Simulation summary

Lu2S2Te in Immm, (010) facet, 10.4 Å film / SG4 / computed minimum direct band gap: 1.971 eV
Sr2Pt3AgSn4 in P-4m2 / DFT-HSE06 / electronic DOS in a window of about ±0.4 eV centered on the Fermi energy: 0.367 states/eV per atom
In4GaAs5 in I-4m2, (100) surface, 4.2 Å film / DFT (LDA) / IP: 5.21 eV
TaW2Mo4 in I4mm, neutral tungsten vacancy (8-fold site), 35-atom cell / r2SCAN+SOC / electronic DOS in a window of about ±0.4 eV centered on the Fermi energy: 0.551 states/eV per atom
CuBiO3, film, in (001) orientation,, about 13 Å thick (on the ordered crystal's own axes), with As for the outermost Bi / DFT-r2SCAN / computed band gap: 0.64 eV
PtPd6Ag2 in C2/m, (100) facet, 8.3 Å film / DFT-r2SCAN / electronic DOS in a window of about ±0.2 eV centered on the Fermi energy: 1.407 states/eV per atom
WMo2ReSe8 in Pm, free-standing 2D crystal, 1 layer / r2SCAN+D3(BJ) / vacuum work function: 3.88 eV
HoCuS2 in Pnma, (100) facet, 6.7 Å film / DFT-HSE06 (remark: not the ground state) / electron affinity: 3.19 eV
NbVSb4 in Cm, (010) facet, 5.4 Å film / HISS (remark: doubtful: it includes the strain energy of another functional's geometry) / surface formation energy: 1.24 J m⁻²
Sr2Ag2NiO2Se2 in I4/mmm, (100) surface, 7.9 Å film / DFT-HSE06 (remark: doubtful) / computed band gap: 0.64 eV
wurtzite-derived Mg2PN3, silver at the magnesium position, 1 in 16 / DFT-r2SCAN / total spin magnetic moment of the cell: 1 μ_B / maximum local spin moment: 0.248 μ_B
La8AuZn2 in P-1, neutral Zn vacancy, 33-atom cell, from the pure elements / DFT-HSE06 (remark: doubtful: it includes the strain energy of another functional's geometry) / E_f: 1.24 eV
TiZr4In in P2/m / HISS / computed band gap: 0.00 eV
Zr3V3C in Fd-3m, N substituting for C, 1 in 4 / vdW-DF2 (remark: doubtful: it includes the strain energy of another functional's geometry) / substitution energy: -2.39 eV
La3ZnIn2 in P-3m1 / DFT-PBEsol / electronic DOS in a window of about ±0.4 eV centered on the Fermi energy: 0.891 states/eV per atom
HfZr4NbN6 in P3m1, phosphorus at the nitrogen position (site 6 of 6), 1 in 18 / DFT-HSE06 / substitution energy: 2.34 eV
Sc6Ag5Bi in C2/m, niobium at the scandium position (next to 6 Ag, 2 Bi and 6 Sc), 1 in 12 / DFT-HSE06 (remark: doubtful: it includes the strain energy of another functional's geometry) / substitution energy: 1.84 eV
CeIrIn5 in P4/mmm, gallium at the indium position (12-fold site), 1 in 20 / DFT-HSE06 / electronic DOS in a window of about ±0.4 eV centered on the Fermi energy: 0.290 states/eV per atom / spin polarization near the Fermi level: -3.99 % / maximum local spin moment: 0.966 μ_B
Au2Ag2SnBi in I4mm, neutral bismuth vacancy, 30-atom cell / DFT-HSE06 / electronic DOS in a window of about ±0.4 eV centered on the Fermi energy: 0.306 states/eV per atom
Fe6Ga2Al in C2/m, neutral aluminum-on-gallium antisite defect, 27-atom cell / PBEsol+DMFT / largest long-lived d-shell local moment in the paramagnetic state: 1.748 μ_B / maximum equal-time d-shell moment: 2.322 μ_B
WMo4N5 in P-6m2, neutral Mo vacancy (site 1 of 2), 40-atom cell, from the pure elements / PET-MAD-S 1.6 (machine-learned potential) / E_f: -0.76 eV
Pb7Se5Te2 in C2/m, Ga substituting for Pb (site 1 of 4), 1 in 21 / DFT-HSE06 / computed width of the largest electronic gap close to EF: 0.338 eV / computed HOMO-LUMO energy gap ΔEHL: 0.000 eV
HfTiV2Se8 in C2/m, sheet, 2 layers / vdW-DF-cx / electronic DOS in a window of about ±0.2 eV centered on the Fermi energy: 0.483 states/eV per atom / spin polarization near the Fermi level: 78.09 % / maximum local spin moment: 1.283 μ_B
Na5LaW4O16 in I41/a, mercury at the sodium position (6-fold site), 1 in 10 / DFT (LDA) / total spin magnetic moment of the cell: 0.996 μ_B / maximum local spin moment: 0.385 μ_B